Simulation summary

r2SCAN+rVV10 run on clean AlN(000-1) surface with aluminum adatoms in a (2×2) arrangement, reaction NH3(g) → NH2* + H* (dissociative adsorption; NH2 goes to the Al adatom and H to the N rest atom) at an adatom and the nearest rest atom (bare Al and bare N), cell cross-section 1.00 nm² parallel to the surface finished: formed N-Al bond length in the final state (FS) = 1.79 Å, formed H-N bond length in the final state (FS) = 1.02 Å
r2SCAN+rVV10 run on non-crystalline Al2O3 with an areal fluorine density of 7.2 atoms nm⁻², reaction F* + SiMe3(NMe2) → NMe2* + SiMe3F (SiMe3(NMe2) = (dimethylamino)trimethylsilane), cell footprint 1.11 nm² (remark: one patch of a glass that a learned potential made; other bonds change too; the slab has a lower form) finished: final-state (FS) bond length of the new N–Al bond = 1.77 Å